First-principles data

We ran r2SCAN+rVV10 on C22H16N2O12 (P-1) and found that its field gradient Vzz (N) is 1.97 ×10²¹ V/m², its field gradient's asymmetry (N) is 0.38, its quadrupole coupling size (N) is 0.973 MHz and its highest NQR line (N) is 0.823 MHz.
We ran r²SCAN on iron nickel silicide (FeNi12Si3) (P4/mmm) and found that its field gradient Vzz (Fe) is 1.55 ×10²¹ V/m² and its field gradient's asymmetry (Fe) is 0.00.
When lanthanum manganese carbide (LaMnC2) (Amm2) is calculated with r²SCAN, the field gradient Vzz (La) is -6.92 ×10²¹ V/m², the field gradient's asymmetry (La) is 0.27, the quadrupole coupling size (La) is 34.5 MHz, the highest NQR line (La) is 7.33 MHz, the field gradient Vzz (Mn) is 11.3 ×10²¹ V/m² and the field gradient's asymmetry (Mn) is 0.47.
When Ca2IrCdN (P4/mmm) is calculated with r²SCAN, the field gradient Vzz (Ca) is -3.17 ×10²¹ V/m², the field gradient's asymmetry (Ca) is 0.91, the quadrupole coupling size (Ca) is 3.13 MHz, the highest NQR line (Ca) is 0.611 MHz, the field gradient Vzz (Cd) is -10.4 ×10²¹ V/m² and the field gradient's asymmetry (Cd) is 0.00.
When francium thallium bromide (Fr5TlBr6) (C2/m) is calculated with r2SCAN+rVV10, the field gradient Vzz (Tl) is 1.08 ×10²¹ V/m² and the field gradient's asymmetry (Tl) is 0.18.
When zirconium indium aluminum nitride (Zr4InAlN2) (P-6m2) is calculated with r²SCAN, the field gradient Vzz (In) is -24.0 ×10²¹ V/m², the field gradient's asymmetry (In) is 0.00, the quadrupole coupling size (In) is 448 MHz, the highest NQR line (In) is 74.7 MHz, the field gradient Vzz (Al) is -4.92 ×10²¹ V/m² and the field gradient's asymmetry (Al) is 0.00.
We ran r²SCAN on Cs2Pb(SO4)2 (R-3m) and found that its field gradient Vzz (S) is -1.18 ×10²¹ V/m², its field gradient's asymmetry (S) is 0.00, its quadrupole coupling size (S) is 1.98 MHz and its highest NQR line (S) is 0.988 MHz.
When HfHg3Se2Cl6 (P-3m1) is calculated with r2SCAN+rVV10, the field gradient Vzz (Cl) is 7.21 ×10²¹ V/m², the field gradient's asymmetry (Cl) is 0.34, the quadrupole coupling size (Cl) is 14.3 MHz and the highest NQR line (Cl) is 7.26 MHz.